Formula & System & Theory & Remark & Result \\
\hline
non-crystalline InGaZnO4 formed by cooling at 3 kelvin per picosecond & 96 O atoms, defect-free, quenched sample 2 & r2SCAN & not checked against measurements; a learned potential made the glass & site-averaged O 1s binding energy shift ΔE_B without final-state effects for the 6 atoms with a first coordination shell of 2 In and 2 Zn, relative to the overall O average 0.01 eV; O 1s XPS binding energy shift from the all-O average (initial-state approximation, mean of the 3 sites coordinated to 3 In) -0.57 eV; site-averaged O 1s binding energy shift ΔE_B without final-state effects for the 5 atoms with a first coordination shell of 3 In and 1 Ga, relative to the overall O average 0.17 eV; site-averaged O 1s binding energy shift ΔE_B without final-state effects for the 4 atoms with a first coordination shell of 3 In and 1 Zn, relative to the overall O average 0.17 eV; site-averaged O 1s binding energy shift ΔE_B without final-state effects for the 9 atoms with a first coordination shell of 1 In and 2 Ga, relative to the overall O average -0.01 eV; site-averaged initial-state O 1s core-electron binding energy (CEBE) shift in the 1 In + 2 Ga + 1 Zn coordination environment (3 sites, zero at the mean of all O) 0.19 eV \\
amorphous In-Ga-Zn oxide (In:Ga:Zn = 2:1:1) & 12 O atoms (those within 4 Å of the defect) at an O vacancy (charge 0; the missing O was bonded to 2 In and 1 Ga; nearest metals Ga at 1.6 Å, In at 1.7 Å, In at 2.2 Å, Zn at 3.8 Å and In at 3.9 Å) & r2SCAN & not checked against measurements; a learned potential made the glass & initial-state ⟨E_B(defect) − E_B(no defect)⟩ for the O 1s level of the same atoms 0.05 eV \\
am-Ga2O3 & 12 O atoms (those within 4 Å of the defect) at an O vacancy holding one H (charge -1; as H on metal; the missing O was bonded to 4 Ga; nearest metals Ga at 1.9 Å, Ga at 2.1 Å, Ga at 2.2 Å, Ga at 2.3 Å and Ga at 3.2 Å) & r2SCAN & not checked against measurements; a learned potential made the glass; metals trap two of the electrons, and in HSE06 such forms are almost never as stable as charge +1; without the cell's charged background, about 0.2 eV higher per unit of positive charge & initial-state ⟨E_B(defect) − E_B(no defect)⟩ for the O 1s level of the same atoms 0.08 eV \\
amorphous InGaZnO4 capped with amorphous SiO2 (model no. 2) & model's 2 O atoms bonded to two Ga and two In in the amorphous InGaZnO4 in a stack & PBEsol on HSE06 geometries & atoms' shifts narrowly missed their lab check; one small model of the interface & mean initial-state O 1s binding energy shift relative to the average in the amorphous InGaZnO4 interior 0.39 eV; minimum O 1s binding energy shift without final-state screening, measured from the average line inside the amorphous InGaZnO4 0.26 eV; maximum initial-state O 1s core-level shift relative to the mean line inside the amorphous InGaZnO4 0.52 eV \\